First-principles data

Task: estimate the DFT-PBEsol result for V_Rh⁰ in Y5Rh2Au [Fmmm, No. 69] (supercell size: 32 atoms).
Answer: electronic density of states near the Fermi level (within about 0.4 eV) 0.972 states/eV per atom

Q: What does DFT-r2SCAN give for Sc4RhZnGa2 [R-3m]?
A: The electronic density of states near the Fermi level (within about 0.4 eV) is 0.490 states/eV per atom.

Task: estimate the DFT-HSE06 result for Mg5Pd [P31m, No. 157].
Answer: electronic density of states near the Fermi level (within about 0.4 eV) 0.330 states/eV per atom

Q: What does MS-PBEl give for Re substituting for Mo in Ti2MoPd [P4/mmm] (1 in 8)?
A: The electronic density of states near the Fermi level (within about 0.4 eV) is 0.708 states/eV per atom.

Q: What does DFT-r2SCAN give for Ta_Zr⁰ in ZrTaNb4N6 [P3m1, No. 156] (supercell size: 48 atoms)?
A: The electronic density of states near the Fermi level (within about 0.4 eV) is 0.236 states/eV per atom.

Q: What does r2SCAN+D3(BJ)+SOC give for V_Sc⁰ in Sc2Pt2In [P4/mbm, No. 127] (supercell size: 30 atoms)?
A: The electronic density of states near the Fermi level (within about 0.4 eV) is 0.591 states/eV per atom.

Task: estimate the mBEEF result for L12 Pt3Ag.
Answer: electronic density of states near the Fermi level (within about 0.4 eV) 0.814 states/eV per atom

Q: What does DFT-HSE06 give for Ti2Nb2MoNi [P4mm]?
A: The electronic density of states near the Fermi level (within about 0.4 eV) is 0.776 states/eV per atom and the enthalpy of mixing ΔH_mix from the P4/mmm end members Ti4MoNi and Nb4MoNi is -30.49 meV per atom.

Q: What does r2SCAN+SOC give for Au_Cu in Pd3CuGa2 [C2/c, No. 15] (1 out of 4)?
A: The electronic density of states near the Fermi level (within about 0.4 eV) is 0.251 states/eV per atom.

Task: estimate the DFT-r2SCAN result for Al_i⁰ in Sr4MoAlO8 [Cmmm, No. 65] (supercell size: 28 atoms).
Answer: electronic density of states near the Fermi level (within about 0.4 eV) 0.086 states/eV per atom, electron spin polarization in an energy window around EF 100 % and total spin moment per cell 5 μB

Task: estimate the DFT (LDA) result for Bi_In in bct indium metal (1 out of 32).
Answer: electronic density of states near the Fermi level (within about 0.4 eV) 0.423 states/eV per atom

Task: estimate the r2SCAN+D4 result for SrAu4Sb [F-43m, No. 216].
Answer: electronic density of states near the Fermi level (within about 0.4 eV) 0.334 states/eV per atom